Computed values

Task: estimate the r²SCAN result for FeSeO (space group P21/c).
Answer: enthalpy of formation -0.53 eV per atom

Q: What does LDA give for monoclinic C<sub>12</sub>H<sub>32</sub>N<sub>2</sub>Se<sub>9</sub> (space group C2, No. 5) (remark: doubtful: it includes the strain energy of another functional's geometry)?
A: The enthalpy of formation is -0.12 eV per atom.

Task: estimate the MACE-MPA-0 (machine-learned potential) result for orthorhombic LaYAl<sub>2</sub>O<sub>6</sub> (space group Pmma, No. 51) (Pmma-ordered, unlike-pair fraction 33%).
Answer: enthalpy of formation -3.44 eV per atom

Q: What does r²SCAN give for orthorhombic In<sub>8</sub>AsPS<sub>4</sub> (space group Amm2, No. 38)?
A: The enthalpy of formation is -0.31 eV per atom.

Task: estimate the r²SCAN result for Pb3SnSe2Te2 (space group P4mm).
Answer: enthalpy of formation -0.50 eV per atom

Q: What does MS0 give for tetragonal YCrRh<sub>6</sub> (space group P4/mmm, No. 123)?
A: The enthalpy of formation is -0.25 eV per atom.

Task: estimate the r²SCAN result for monoclinic BaSr<sub>3</sub>Au<sub>4</sub>Si<sub>4</sub> (space group C2/m, No. 12).
Answer: enthalpy of formation -0.69 eV per atom

Task: estimate the RPA@r2SCAN result for TiNbW2C3 (space group Cm).
Answer: enthalpy of formation -0.47 eV per atom

Task: estimate the PBE+U result for triclinic Rb<sub>4</sub>NiCo<sub>2</sub>O<sub>6</sub> (space group P-1, No. 2).
Answer: enthalpy of formation -1.45 eV per atom

Task: estimate the LDA result for tetragonal Ag<sub>7</sub>Al (space group I4/mmm, No. 139) (remark: doubtful: it includes the strain energy of another functional's geometry).
Answer: enthalpy of formation -0.03 eV per atom

Task: estimate the WC result for cubic Ti<sub>5</sub>Rh<sub>3</sub> (space group Im-3m, No. 229).
Answer: enthalpy of formation -0.63 eV per atom

Q: What does HSE06 give for tetragonal HfCo<sub>8</sub> (space group I4/mmm, No. 139) (remark: doubtful: it includes the strain energy of another functional's geometry)?
A: The enthalpy of formation is -0.13 eV per atom.